Simulation summary

Within r2SCAN molecular dynamics, the recoil ejection of H2O from the surface of rearranged form of amorphous SiO2 with OH, then modified (added HF: 4.1 per nm²) (kick along the outward normal to the group H2O as a whole, which has no covalent bonds to the surface and whose H is outermost, 1.45 nm² cell at 0 K, one trajectory after a recoil of 1.048 eV) (remark: may be off, as the trajectory didn't conserve energy well; a learned potential made the glass) is found to have a normal kinetic energy of H$_2$O at 143.8 fs of 0.30 eV.